DFT results

Crystal & Space group & Case & Functional & Remark & Result \\
\hline
tetragonal SnPd$_{5}$Si & P4/mmm & DFT-r2SCAN optimised crystal structure & DFT (PBEsol) & - & resistivity–mean free path product for transport along a, constant-λ approximation 34.1 ×10⁻¹⁶ Ω m²; resistivity–mean free path product for transport along c, constant-λ approximation 27.1 ×10⁻¹⁶ Ω m²; ρλ product (constant mean free path, from the direction-averaged conductivity) 31.4 ×10⁻¹⁶ Ω m² \\
hexagonal SnCuLa & P6$_{3}$/mmc & DFT-r2SCAN optimised crystal structure & DFT (PBEsol) & - & resistivity–mean free path product for transport along a, constant-λ approximation 39.1 ×10⁻¹⁶ Ω m²; resistivity–mean free path product for transport along c, constant-λ approximation 84.7 ×10⁻¹⁶ Ω m²; ρλ product (constant mean free path, from the direction-averaged conductivity) 47.7 ×10⁻¹⁶ Ω m² \\
skutterudite Ru$_{4}$SrSb$_{12}$ & - & DFT-r2SCAN optimised crystal structure & HSE06 hybrid DFT & - & resistivity–mean free path product, constant-λ approximation 64.0 ×10⁻¹⁶ Ω m² \\
CuSe & Cmcm & r2SCAN structure, axes a < b < c & HSE06 hybrid DFT & - & resistivity–mean free path product for transport along a, constant-λ approximation 16.2 ×10⁻¹⁶ Ω m²; (ρ₀λ)_b, constant mean free path 18.7 ×10⁻¹⁶ Ω m²; resistivity–mean free path product for transport along c, constant-λ approximation 129 ×10⁻¹⁶ Ω m²; ρλ product (constant mean free path, from the direction-averaged conductivity) 24.4 ×10⁻¹⁶ Ω m² \\
B2 AlPd & Pm$\bar{3}$m & DFT-r2SCAN optimised crystal structure & DFT (PBEsol) & - & resistivity–mean free path product, constant-λ approximation 8.07 ×10⁻¹⁶ Ω m² \\
hexagonal Hg$_{3}$Sr & P6$_{3}$/mmc & DFT-r2SCAN optimised crystal structure & DFT (PBEsol) & - & resistivity–mean free path product for transport along a, constant-λ approximation 15.2 ×10⁻¹⁶ Ω m²; resistivity–mean free path product for transport along c, constant-λ approximation 11.7 ×10⁻¹⁶ Ω m²; ρλ product (constant mean free path, from the direction-averaged conductivity) 13.8 ×10⁻¹⁶ Ω m² \\
La7Pt3 & P63mc & r2SCAN structure & DFT (PBEsol) & - & resistivity–mean free path product for transport along a, constant-λ approximation 40.5 ×10⁻¹⁶ Ω m²; resistivity–mean free path product for transport along c, constant-λ approximation 25.5 ×10⁻¹⁶ Ω m²; ρλ product (constant mean free path, from the direction-averaged conductivity) 33.9 ×10⁻¹⁶ Ω m² \\
LaPd2Ge2 & I4/mmm & r2SCAN structure & DFT (PBEsol) & - & resistivity–mean free path product for transport along a, constant-λ approximation 15.3 ×10⁻¹⁶ Ω m²; resistivity–mean free path product for transport along c, constant-λ approximation 8.76 ×10⁻¹⁶ Ω m²; ρλ product (constant mean free path, from the direction-averaged conductivity) 12.2 ×10⁻¹⁶ Ω m² \\
hexagonal InRhLa & P$\bar{6}$2m & DFT-r2SCAN optimised crystal structure & r2SCAN + spin-orbit coupling & - & resistivity–mean free path product for transport along a, constant-λ approximation 23.7 ×10⁻¹⁶ Ω m²; resistivity–mean free path product for transport along c, constant-λ approximation 12.2 ×10⁻¹⁶ Ω m²; ρλ product (constant mean free path, from the direction-averaged conductivity) 18.1 ×10⁻¹⁶ Ω m² \\
rhombohedral Cu$_{4}$NaSb$_{2}$ & R$\bar{3}$m & DFT-r2SCAN optimised crystal structure & r2SCAN meta-GGA & - & resistivity–mean free path product for transport along a, constant-λ approximation 14.1 ×10⁻¹⁶ Ω m²; resistivity–mean free path product for transport along c, constant-λ approximation 766 ×10⁻¹⁶ Ω m²; ρλ product (constant mean free path, from the direction-averaged conductivity) 20.9 ×10⁻¹⁶ Ω m² \\
La2PI2 & P-3m1 & r2SCAN structure & LAK & without dispersion, so weakly bound layers or chains may lie too far apart & resistivity–mean free path product for transport along a, constant-λ approximation 25.6 ×10⁻¹⁶ Ω m²; resistivity–mean free path product for transport along c, constant-λ approximation 1810 ×10⁻¹⁶ Ω m²; ρλ product (constant mean free path, from the direction-averaged conductivity) 38.1 ×10⁻¹⁶ Ω m² \\
VRh3 & Pm-3m & r2SCAN structure & r2SCAN + spin-orbit coupling & - & resistivity–mean free path product, constant-λ approximation 9.35 ×10⁻¹⁶ Ω m² \\